compound	case	theory	remark	⁶⁷Zn Fermi contact coupling constant [MHz]	principal ⁶⁷Zn HFCC (smallest in magnitude) [MHz]	intermediate-magnitude principal value of the ⁶⁷Zn hyperfine tensor [MHz]	⁶⁷Zn hyperfine coupling Azz (largest-magnitude principal value) [MHz]
non-crystalline In–Ga–Zn oxide with [In]:[Ga]:[Zn] = 1:3:6	Zn atom (neighbours O at 1.90, 2.02 and 2.27 Å; H at 1.62 Å; nearest metal Ga at 2.82 Å; 1.62 Å from the defect) at an O vacancy with one H 2.4 Å away (charge 0; as H on metal; the missing O was bonded to 1 Ga and 2 Zn; the metals nearest to the vacant site are Zn at 1.6 Å, Ga at 1.8 Å, Ga at 2.7 Å, Zn at 2.9 Å and Zn at 3.4 Å)	LAK on r²SCAN geometries	not checked against measurements; a learned potential made the glass; the isotropic part lacks core polarization; this form is never the stable one in HSE06	18.1	16.9	17.4	19.9
amorphous indium zinc oxide with an atomic In:Zn ratio of 1:5	Zn atom (neighbours O at 1.93, 1.95 and 2.02 Å; H at 1.75 Å; nearest metal Zn at 2.67 Å; 1.75 Å from the defect) at an O vacancy with one H 3.3 Å away (charge 0; as H on metal; the missing O was bonded to 4 Zn; the metals nearest to the vacant site are In at 1.8 Å, Zn at 2.0 Å, Zn at 2.1 Å, In at 2.5 Å and Zn at 3.4 Å)	LAK on r²SCAN geometries	not checked against measurements; a learned potential made the glass; it may ionize in a larger cell; the isotropic part lacks core polarization; this form is never the stable one in HSE06	-14.7	-11.8	-15.4	-16.9